DFT results

| Crystal | Symmetry | System | Functional | Remark | Formation enthalpy [eV] |
|---|---|---|---|---|---|
| manganese telluride | P-3m1, trigonal | Mn_{i}⁰ center, 36-atom simulation cell, Mn-rich chemical potentials | MACE-MPA-0 (machine-learned potential) | - | 1.1 |
| Al3In2As5 | Cm, monoclinic | V_{As}⁰ center (site 1 of 5), 30-atom supercell, elemental reference states | SevenNet-0 (machine-learned potential) | - | 3.4 |
| dinickel boride | I4/mcm, tetragonal | B_{i}⁰ center, 24-atom simulation cell, Ni-rich chemical potentials | optB86b-vdW | doubtful: it includes the strain energy of another functional's geometry | 3.3 |
| Ge9Sn | R3m, rhombohedral | V_{Ge}⁰ center (site 6 of 9), 30-atom simulation cell, Sn-rich chemical potentials | DFT-PBE | doubtful: it includes the strain energy of another functional's geometry | 1.9 |
| InSc2N3 | Immm, orthorhombic | O_{i}⁰ center, 30-atom supercell under +2.4% (001) biaxial strain ({110} of the parent cubic lattice), pure-element chemical potentials | DFT-PBE | doubtful: it includes the strain energy of another functional's geometry | 0.7 |
| Ni2LaGe2 | I4/mmm, tetragonal | V_{Ni}⁰ center, 25-atom supercell, elemental reference states | DFT-PBEsol | - | 1.1 |
| AlGaIn2O4 | P-3m1, trigonal | Al_{i}⁰ center, 32-atom supercell, elemental reference states | DFT-PBEsol | doubtful | 1.0 |
| zinc-blende aluminum arsenide | - | V_{As}⁰ center, 32-atom simulation cell, As-rich chemical potentials | SevenNet-0+D3(BJ) (machine-learned potential) | - | 3.2 |